First-principles data

rVV10 run on Nb6CuPb in Pm-3 finished: volume = 18.5 Å³/atom
GGA-PBEsol run on Mg4In3 in Immm finished: volume = 22.4 Å³/atom
GGA-PBEsol run on Li4Cd4TiAg in P4/m finished: volume = 17.7 Å³/atom
r²SCAN run on Zn2In2O5 in R3m finished: volume = 12.9 Å³/atom